RbAuBr$_4$ (rubidium tetrabromoaurate) in P2$_1$/c, monoclinic, (001) slab, 17.5 Å film by sX-LDA => ionization energy 7.5 eV
Mg$_2$YPd$_5$ in I4/mmm, tetragonal, Pb incorporated on the Mg sublattice, 1 in 8 by PBEsol => substitutional energy 0.9 eV